DFT results

[HSEsol] Al2TaTi3C2 (#156), Ag at the Ti position (Ag(Ti)) (site 2 of 3), on 1 of 12 sublattice sites: mean density of states in a window of roughly ±0.4 eV centred on EF = 0.371 states/eV per atom